Calculated properties

- Ba3Hf2VO9 [C2/m, monoclinic]: r²SCAN+U shifted to the HSE06 gap refractive index at long wavelengths 2.09, electronic permittivity 4.37, refractive index at 589 nm 2.14, birefringence at long wavelengths 0.067, birefringence at 589 nm 0.082, Abbe number 29
- CaLaIn2 [Fm-3m, cubic]: DFT (r2SCAN) states at the Fermi level 0.61 per eV per atom